First-principles data

| Formula | Symmetry | Case | Functional | Remark | Migration volume (positive if pressure raises the barrier) [Å3] | ∂E_m/∂ε_biax in the (001) plane, tensile strain positive [meV/%] | Strain derivative of the migration barrier for uniaxial stress along [100] (tensile strain positive) [meV/%] |
|---|---|---|---|---|---|---|---|
| o-HfO2 | Pca21 | migration of the Si interstitial, path: the lowest for long-range travel along one line, charge +4 | r²SCAN | a rival form or path lies close; not checked against measurements | -2.8 | 165 | 95 |